- monoclinic hafnium oxide, tin-on-hafnium substitution paired with interstitial copper, charge +2, spin 1/2, about C1 symmetry, nucleus: Hf with 7 O at 2.04 to 2.23 Å and 1 Cu at 2.56 Å, 2.56 Å from the atom with the most spin: r2SCAN on HSE06 geometries (remark: hardly checked against measurements for such a metal; the isotropic part lacks core polarization) A_iso(¹⁷⁷Hf) -5.83 MHz, ¹⁷⁷Hf anisotropic hyperfine parameter b (A∥ = a + 2b) -0.32 MHz